DFT results

With transition-state theory on r²SCAN+rVV10 (no better than guessing on published processes), we obtain for the initial uptake of triethylaluminium after the inhibitor aniline (100 Pa; a layer with a one-molecule gap in each cell wherever it stays) on bare molybdenum(110) versus amorphous SiO$_2$, OH coverage 4.1 nm⁻² (precursor at 10 Pa) (remark: this method missed its lab check on sticking probabilities; first steps on ideal surfaces, not a film's selectivity; one patch of a glass that a learned potential made; the slab has a lower form; this approach missed its lab check on selectivity; uptake on Mo(110) may be too high) a log10(R_Mo(110)/R_SiO$_2$) for uptake at 150 °C of 0.0 and a log10(R_Mo(110)/R_SiO$_2$) for uptake at 250 °C of 0.0.